Calculated properties

At the r2SCAN on r2SCAN+rVV10 geometries level, a surface O atom (bonded to 2 Al, and to Si of the adsorbate; 1.9 Å below the adsorbate-free surface's top heavy atom) beside reacted SiHCl3 (split into Cl2HSi (on O) and Cl (on Al)) on amorphous Al2O3 with 7.2 F per nm² (coverage 0.90 per nm²) (remark: one small patch, and a learned potential made the glass; the surface is metastable, as it has a lower form; other products may be lower) shows a ground-state Bader charge of O of -1.65 e and a Bader charge of O with the core hole (hole charge included) of -0.95 e.

According to r2SCAN on r2SCAN+rVV10 geometries, a surface O atom (bonded to H and Hf, and to Al of the adsorbate; 0.1 Å above the adsorbate-free surface's top heavy atom) beside the adsorbed product of the step O-AlMe(OiPr)* + H2O → O-Al(OH)(OiPr)* + CH4 (earlier: AlMe2(OiPr) monomer binds at O-H and loses Me as CH4) on hydroxylated monoclinic HfO2(-111), with 2.3 terminal OH and 2.3 bridging OH per nm² (coverage 0.76 per nm²) (remark: the product may have lower forms) has a ground-state Bader charge of O of -1.41 e and a Bader charge of O with the core hole (hole charge included) of -0.90 e.

According to DFT-r2SCAN, Ag_Ti in rutile titania in P42/mnm (charge +1, atom: O with 2 Ti at 1.95 to 2.01 Å and 1 Ag at 2.00 Å, 2.0 Å from the defect) (remark: metastable, as the same atoms form a lower defect) has a ground-state Bader charge of O of -0.98 e and a change in O Bader charge relative to the perfect crystal of 0.19 e.

At the r2SCAN on r2SCAN+rVV10 geometries level, an O atom (in C3H9O5Si; bonded to O and Si) of the adsorbed product of the step O-SiMe(OMe)2* + O3 → O-Si(OMe)2(OOOMe)* (earlier: SiMe(OMe)3 binds at O-H and loses OMe as MeOH) on α-cristobalite SiO2(101) with 4.9 single silanols per nm² (coverage 0.61 per nm²) (remark: the product may have lower forms) shows a ground-state Bader charge of O of -0.87 e.

At the r2SCAN on r2SCAN+rVV10 geometries level, a surface O atom (bonded to 2 Zr, and to Mo of the adsorbate; 0.1 Å above the adsorbate-free surface's top heavy atom) beside intact adsorbed MoOCl4 on ZrO2(-111) (monoclinic, clean surface) (surface coverage 0.75 nm⁻²) (remark: partly dissociated, with a bond stretched by over 18%) shows a ground-state Bader charge of O of -1.10 e and a Bader charge of O with the core hole (hole charge included) of -0.74 e.

According to DFT-r2SCAN, the In_Zn–Na_Zn center in wurtzite zinc(II) oxide (in the q = 0 charge state) has a Bader partial charge q on one oxygen atom lying 1.3 Å from the defect center of -1.28 e, a Bader partial charge q on one oxygen atom lying 2.2 Å from the defect center of -1.30 e, an O Bader charge (mean of 2 atoms, 2.7 Å from defect centre) of -1.27 e, a Bader partial charge q on one zinc atom lying 2.9 Å from the defect center of 1.27 e, an O Bader charge (mean of 2 atoms, 3.3 Å from defect centre) of -1.29 e and a Bader partial charge q on one oxygen atom lying 3.5 Å from the defect center of -1.27 e.

According to DFT-r2SCAN, the Mg_B–O_N center in h-boron nitride (at the measured lattice, charge 0, atom: O with 2 B at 1.41 Å and 1 Mg at 1.92 Å, part of the defect) has a ground-state Bader charge of O of -1.62 e.

At the DFT-r2SCAN level, interstitial oxygen (O_i) diffusion in NbB2 (niobium diboride) in P6/mmm (highest saddle point for diffusion in the (001) plane, O coordinated by 1 B) (remark: the real crystal is probably full of vacancies, unlike this ideal one) shows a QTAIM atomic charge q(O) of -1.53 e and a Bader atomic volume of oxygen of 8.1 Å3.

At the DFT-r2SCAN level, the Sr_La–H_i center in hexagonal lanthanum(III) oxide (charge 0, atom: O with 3 La at 2.34 to 2.42 Å and 1 Sr at 2.44 Å, 2.4 Å from the defect) shows a ground-state Bader charge of O of -1.38 e and a change in O Bader charge relative to the perfect crystal of -0.02 e.

According to r2SCAN on r2SCAN+rVV10 geometries, an O atom (in C12H9Co2O6; bonded to C; O-C 1.14 Å; one of 2 alike) of reacted dicobalt hexacarbonyl tert-butylacetylene (split into C12H9Co2O6 (on Pt) and H (on Pt)) on clean Pt(111) (surface coverage 0.94 nm⁻²) (remark: other products may be lower) has a ground-state Bader charge of O of -1.11 e.

At the r2SCAN on r2SCAN+rVV10 geometries level, a surface O atom (bonded to 3 Cu, and to Ga of the adsorbate; 0.3 Å below the adsorbate-free surface's top heavy atom) beside reacted GaMe3 (split into C2H6Ga (on O) and CH3O (with O from the slab, with no bond to the surface)) on bare Cu2O(111) (coverage 0.81 per nm²) (remark: another termination may be more stable; the surface is metastable, as it has a lower form; includes a rearrangement of the slab; other products may be lower) shows a ground-state Bader charge of O of -1.16 e and a Bader charge of O with the core hole (hole charge included) of -0.77 e.

At the r2SCAN on r2SCAN+rVV10 geometries level, a surface O atom (bonded to Ga, Zn and In, and to Zr of the adsorbate; 1.9 Å below the adsorbate-free surface's top heavy atom) beside the adsorbed product of the step O-H* + O-ZrCl3* → (O)2ZrCl2* + HCl (earlier: ZrCl4 binds at O-H and loses Cl as HCl) on amorphous InGaZnO4 with a surface OH density of 6.9 nm⁻² (surface coverage 0.86 nm⁻²) (remark: one small patch, and a learned potential made the glass; the surface is metastable, as it has a lower form; the product may have lower forms) shows a ground-state Bader charge of O of -1.31 e and a Bader charge of O with the core hole (hole charge included) of -0.82 e.

According to DFT-r2SCAN, the As_Ge–Sb_Ge center in argutite (germanium oxide) (in the q = 0 charge state) has an O Bader charge (mean of 2 atoms, 1.4 Å from defect centre) of -1.26 e, an O Bader charge (mean of 4 atoms, 2.5 Å from defect centre) of -1.27 e, an O Bader charge (mean of 2 atoms, 3.2 Å from defect centre) of -1.26 e, an O Bader charge (mean of 2 atoms, 3.3 Å from defect centre) of -1.29 e, an O Bader charge (mean of 2 atoms, 3.6 Å from defect centre) of -1.29 e and a Bader partial charge q on one germanium atom lying 4.3 Å from the defect center of 2.59 e.

According to r2SCAN on r2SCAN+rVV10 geometries, an O atom (bonded to H and C; donating an H bond to O) of intact adsorbed 2,2,6,6-tetramethyl-3,5-heptanedione (enol) on (2×2)-O_hcp/Ru(0001) at θ_O = 0.25 (surface coverage 0.57 nm⁻²) has a ground-state Bader charge of O of -1.23 e, a Bader charge of O with the core hole (hole charge included) of -0.77 e and an adsorbate Bader electron gain in the core-hole state (overstates charge transfer) of 0.60.

According to DFT-r2SCAN, the Be_Ga–Sn_Ga center in monoclinic gallia (Ga site (4 × O, 1.84–1.87 Å) + Ga site (6 × O, 1.94–2.08 Å), q = 0) has a Bader partial charge q on one oxygen atom lying 1.0 Å from the defect center of -1.36 e, a Bader partial charge q on one oxygen atom lying 2.2 Å from the defect center of -1.42 e, an O Bader charge (mean of 2 atoms, 2.3 Å from defect centre) of -1.29 e, an O Bader charge (mean of 2 atoms, 2.8 Å from defect centre) of -1.40 e, a Ga Bader charge (mean of 2 atoms, 2.9 Å from defect centre) of 1.99 e and an O Bader charge (mean of 2 atoms, 3.0 Å from defect centre) of -1.31 e.

According to DFT-r2SCAN, the P_Si–Vac_Hf center in zircon-type hafnium orthosilicate (in the q = -1 charge state) has a Bader partial charge q on one oxygen atom lying 0.6 Å from the defect center of -1.45 e, a Bader partial charge q on one oxygen atom lying 2.6 Å from the defect center of -1.46 e, an O Bader charge (mean of 2 atoms, 2.7 Å from defect centre) of -1.48 e, a Bader partial charge q on one hafnium atom lying 2.7 Å from the defect center of 2.73 e, a Bader partial charge q on one oxygen atom lying 2.8 Å from the defect center of -0.85 e and a Bader charge on a single O atom at 2.9 Å from the defect centre, the lower of 2 distinct values there of -1.49 e.